Simulation summary

crystal & space group & theory & density of states within about 0.4 eV of the Fermi level [states/eV per atom] \\
\hline
La4Pt4SbAs3 & Imm2 & HSE & 0.279 \\